Simulation summary

Within LDA, the (110) surface of tetragonal In3ZnSr4 (space group P4/mmm) (8.3 Å thin film) is found to have a vacuum work function of 2.46 eV.

Within HSE06, a (100) film of Ta4Mo (about 11 Å thick ({210} on the underlying cubic axes), with Ni for the outermost Ta) is found to have a vacuum work function of 4.42 eV.

Within PBEsol, the (10-11) surface of rhombohedral Sn4CuPd2 (space group R-3m) (11.0 Å thin film) is found to have a vacuum work function of 4.38 eV.

A nanosheet of rhombohedral SiTe (space group R-3m) (N = 3 layers) was studied in rev-vdW-DF2 (remark: doubtful), where its vacuum work function equals 4.08 eV.

Within PBEsol, a nanosheet of monoclinic VHfSe3Te (space group Cm) (1 monolayer) (remark: doubtful) is found to have a vacuum work function of 5.28 eV.

The (10-10) surface of Hf2Mn3Fe (space group P63/mmc) (8.3 Å film) was studied in PBEsol, where its vacuum work function equals 3.84 eV.

The (010) surface of monoclinic La6CO5 (space group C2/m) (5.5 Å thin film) was studied in WC, where its vacuum work function equals 1.04 eV.

Within HSE06, the (010) surface of Zr6C2O (space group Pnnm) (8.5 Å film) is found to have a vacuum work function of 2.83 eV.

Within r2SCAN, the (100) surface of tetragonal Al4RhRu3 (space group I4/mmm) (4.2 Å thin film) is found to have a vacuum work function of 4.74 eV.

Within HSE06, the (010) surface of orthorhombic AlPt5 (space group Cmmm) (17.5 Å thin film) is found to have a vacuum work function of 5.47 eV.

The (10-10) surface of trigonal Nb2HfC3 (space group P-3m1) (5.5 Å thin film) was studied in r²SCAN+SOC, where its vacuum work function equals 4.30 eV.

Within LDA, the (11-20) surface of trigonal Ta2CN (space group P3m1) (6.5 Å thin film) is found to have a vacuum work function of 4.08 eV.

Within HSE06, the (100) surface of tetragonal Pd2YGe2 (space group I4/mmm) (8.4 Å thin film) is found to have a vacuum work function of 4.29 eV.

The (11-20) surface of rhombohedral Cu2PtRh (space group R3m) (8.0 Å thin film) was studied in HSE12, where its vacuum work function equals 4.53 eV.

Within r2SCAN, the (110) surface of Hf2ZrCo3 (space group P4/mmm) (6.6 Å film) (remark: doubtful) is found to have a vacuum work function of 4.07 eV.

The (010) surface of double perovskite IrCeSr2O6 (11.7 Å thin film) was studied in r2SCAN, where its vacuum work function equals 4.14 eV.